Calculated properties

OH-terminated amorphous SiO₂ (4.1 groups/nm²) bearing O-Ru(PhEt)(Et-chd·H)* formed from Ru(PhEt)(Et-chd) and O-H*, reaction Ru(PhEt)(Et-chd·H)* + H2 → RuH(PhEt)(Et-chd·H)* + H* (with that H on an atom that held the fragment), supercell area of 1.45 nm² by r²SCAN+rVV10 (remark: a product has no bond to the surface, and might desorb; one patch of a glass that a learned potential made; other bonds change too; the precursor's own reaction is doubtful; the slab has a lower form) -> length of the new H-O bond in the product 1.01 Å, length of the new Ru-H bond in the product 1.61 Å
hydroxylated α-Al2O3(0001), with 15.3 bridging OH per nm², Cl atom (in Cl4Mo; bonded to Mo; one of 4 alike) of the adsorbed product of the step O-H* + MoCl5 → O-MoCl4* + HCl, coverage 0.73 per nm² by PBEsol ΔSCF on r²SCAN+rVV10 geometries (remark: not checked against measurements; the product may have lower forms) -> core-level Cl 2p3/2 binding-energy shift (relative to Cl bonded to H in gaseous HCl) -4.62 eV
reaction AlCpI* → Al(Cp)* + I* on Al-terminated Al3Ta(110) by rev-vdW-DF2 -> Al-I distance in the transition state (breaking bond) 3.67 Å, magnitude of the transition state's imaginary frequency (rigid slab) 31 cm-1, net Bader charge on the adsorbate in the transition state -0.54 e, zero-point correction to the forward barrier 0.00 eV
splitting of Ti(OH)₃-OTi(OH)₃ (model cluster for TiO₂) at its Ti–O bond by aqueous HF with two etchant molecules taking part, 3 additional explicit water molecules, 1 M pre-associated etchant, alternative to the lowest pathway found, incoming group binds to the metal first by LC-ωPBE-D3(BJ)/SMD//B3LYP-D4 (remark: this method missed its lab check; the metal has fewer neighbors than in many solids, so may react far more easily than its film; the metal may hold too few waters; ωB97M-V's barriers on metals are below measured ones; forms with a further bridge, which can be much lower, were left out) -> Gibbs energy barrier at 25 °C (largest rise from the reactants or any minimum reached first) 31.8 kJ/mol
amorphous indium gallium oxide with an atomic In:Ga ratio of 2:1, In atom (with a share of the trapped electrons; neighbours O at 2.05, 2.25 and 2.35 Å; H at 2.23 Å; nearest metal In at 2.91 Å; 1.71 Å from the defect) at an O vacancy holding one H (charge -1; as H on metal; the missing O was bonded to 3 In and 1 Ga; nearest metals In at 1.7 Å, Ga at 2.2 Å, In at 2.2 Å, Ga at 2.5 Å and Ga at 3.5 Å) by DFT (r2SCAN) (remark: not checked against measurements; a learned potential made the glass; metals trap two of the electrons, and in HSE06 such forms are almost never as stable as charge +1; without the cell's charged background, about 0.2 eV higher per unit of positive charge; with the core hole its sign may differ) -> initial-state In 1s binding-energy shift (relative to its element's mean in the defect-free film) 0.55 eV, initial-state In 1s binding-energy shift (relative to the same atom without the defect) 0.81 eV
uncoated Cu₂O(111) substrate, ordered monolayer of the amine C18H39N (R-NH2 → RNH2*, R = octadecyl), molecular coverage 3.23 nm⁻², 1 per periodic cell by rev-vdW-DF2 (remark: a non-stoichiometric surface may be more stable; includes a rearrangement of the surface) -> number of gauche bonds in the tails 0 per cell, mean number of bonds to the surface 1 per molecule, bond length from the molecule's N to the surface's Cu 1.93 Å
gaseous CuCp(PF3), name: (cyclopentadienyl)(trifluorophosphine)copper by ωB97M-V//ωB97X-D3(BJ) (remark: not checked against measurements) -> vertical ionization energy 8.13 eV, adiabatic ionization energy 7.81 eV, adiabatic electron affinity 0.24 eV, anion vertical detachment energy 2.99 eV
clean Si(001)-(2×1) with the top three layers replaced by Ge, reaction Si2H6(g) → SiH3* + SiH3* (dissociative adsorption; the two halves go to the two atoms of one dimer) at whichever two nearby dimer atoms give the lowest path (bare Ge and bare Ge), surface supercell of 2.36 nm² by transition-state theory on r²SCAN+rVV10 (remark: this method missed its lab check on barriers) -> log10 of the rate of crossing the barrier in s⁻¹ (from the gas at 1 Torr, per free site, 400 °C) -1.8, log10 of the rate of crossing the barrier in s⁻¹ (from the gas at 1 Torr, per free site, 600 °C) -0.9, log10 of the rate of crossing the barrier in s⁻¹ (from the gas at 1 Torr, per free site, 800 °C) -0.3, log10 of the rate of crossing the barrier in s⁻¹ (from the gas at 1 Torr, per free site, 1000 °C) 0.1, log10 of the rate constant of crossing the barrier in s⁻¹ (from the adsorbed state, 400 °C) 4.9, log10 of the rate constant of crossing the barrier in s⁻¹ (from the adsorbed state, 600 °C) 6.6